gas-phase dissociative ionization e⁻ + Ir(EtCp)(C2H4) → Ir(EtCp) + C2H4⁺ + 2 e⁻
functional: B2GP-PLYP-D3(BJ)//ωB97X-D3(BJ)
remark: not checked against measurements
thermodynamic threshold (T = 0 K): 13.49 eV